First-principles data

rev-vdW-DF2 gives C2H2 adsorbed on the Ru(10-15) surface a shortest C-Ru distance (adsorbate C, surface Ru) of 2.10 angstrom, a shortest H-Ru distance (adsorbate H, surface Ru) of 1.89 angstrom, a d_max(C-H) within the adsorbate of 1.19 angstrom and a r(C–C) within the adsorbate of 1.43 angstrom.